Computed values

Calculations on α-FeMoO4 (C2/m) with r²SCAN yield a density of electronic states g(E) within roughly 0.4 eV on either side of the Fermi level of 0.299 states/eV per atom, a spin polarization near the Fermi level of -99.67 % and a max. atomic spin moment ms of 3.654 μB.

With PBEsol, we obtain for a S_Br center in Ba2F2BrI (P4mm) (site fraction 1/4) a total spin moment per cell of 1 μB.